Simulation summary

Formula; System; Theory; Remark; Energy relative to AbA BcB stacking [meV per unit cell]; Interlayer spacing between the facing atomic planes [Å]; Electrostatic potential step (vacuum above minus below) [mV]
bilayer of H-MoSTe (S-Mo-Te from the bottom) with its upper layer shifted 1/6 of the cell's long diagonal from AbA AbA stacking; sites lettered from the bottom, anions in capitals, AbA BcB is at 1/3; r2SCAN+rVV10; "not checked against measurements; rough, as the gap is nearly or fully closed"; 53.22; 3.656; 2606.8